1. RaAs₂O₆ (space group #162): BEEF-vdW average electron effective mass 0.42 mₑ
2. RuBa₂LiO₆(110) slab (space group #225), 5.6 Å film: DFT-HSE06 (remark: doubtful: it includes the strain energy of another functional's geometry) specific surface energy 0.39 J m⁻²